Calculated properties

zinc-blende GaN
functional: r²SCAN
lattice parameter a: 4.506 Å
crystal density: 6.078 g/cm³
average nearest-neighbor distance ⟨d<sub>NN</sub>⟩: 1.951 Å
minimum first-shell distance around Ga: 1.951 Å
largest Ga–ligand distance in the first coordination shell: 1.951 Å
observed: a = 4.5 Å (cubic), density = 6.095 g/cm³ (zincblende)

BaCuZnIn (#160)
functional: PET-OMAD-S (machine-learned potential)
lowest ω<sub>opt</sub>(Γ) (< 0 if imaginary): 58.01 cm⁻¹

LuTiNO<sub>2</sub> (#24)
functional: r²SCAN
ω<sub>max</sub>(Γ) of the simulation cell: 882.7 cm⁻¹

MgTe (#216)
functional: PBEsol+D3(BJ)
E − E(R3m): -1.87 meV atom⁻¹

Ga7AlAs7P (R3m)
functional: GGA-PBEsol
bulk modulus: 71 GPa

Ga2AlNP2 (I-4m2)
functional: rSCAN
cell volume per atom: 17.2 Å³/atom

ZrTaSeTe3 (P3m1), +0.5% biaxial strain in the (0001) plane
functional: HISS+SOC
N(E) within ~0.2 eV of E<sub>F</sub>: 0.399 states/eV per atom

D0a TiCu<sub>3</sub>, -1.5% uniaxial strain along [100]
functional: r²SCAN
lattice parameter a: 4.206 Å
length of lattice vector b: 5.418 Å
unit cell dimension c: 4.389 Å
crystal density: 7.918 g/cm³
average nearest-neighbor distance ⟨d<sub>NN</sub>⟩: 2.521 Å
minimum first-shell distance around Ti: 2.562 Å

Na2YSbTe4 (P2/m)
functional: PET-OMat-S (machine-learned potential)
enthalpy of formation: -0.90 eV per atom

Ba<sub>2</sub>Nb<sub>2</sub>O<sub>7</sub> (#12), at 16 GPa
functional: r2SCANh
computed electronic band gap: 3.84 eV

InB<sub>3</sub>SbAs<sub>3</sub> (#6)
functional: MACE-MPA-0 (machine-learned potential)
enthalpy of formation: 0.25 eV per atom

Mo<sub>2</sub>SnC (#187)
functional: GGA-PBEsol
cell volume per atom: 14.2 Å³/atom

MgCdGe<sub>2</sub>Bi<sub>3</sub>As (#1)
functional: HSE
remark: doubtful: it includes the strain energy of another functional's geometry
mixing energy relative to MgCdGe<sub>2</sub>As<sub>4</sub> and MgCdGe<sub>2</sub>Bi<sub>4</sub> in the I-4 structure: 14.48 meV atom⁻¹

HfSe (P-6m2)
functional: HSE
remark: without LO-TO splitting
highest phonon wavenumber at q = 0 (without LO–TO splitting): 221 cm⁻¹

CoGeSTe (Cm)
functional: GGA-PBEsol
mean Co-site bond distance (CN = 6): 2.484 Å

RhCoP (#216)
functional: MACE-MPA-0 (machine-learned potential)
cell volume per atom: 12.8 Å³/atom